- (La, Mo)-codoped t-ZrO2 (P42/nmc) with dopants on 12.5% and 6.25% of cation sites, respectively, zero stress, one Zr26La4Mo2O64 special quasirandom structure (SQS): r²SCAN+rVV10 (remark: not checked against measurements; the tetragonal cell is distorted, and is tetragonal only on average) ε_∞ (mean) 5.10
- polar orthorhombic (Pca21) ZrO2 with Na on 6.25% of the cation sites and compensating vacancies on 4.69% of the O sites, zero stress, one Zr30Na2O61 special quasirandom structure (SQS): DFT-LDA (remark: not checked against measurements) ε_∞ (mean) 5.26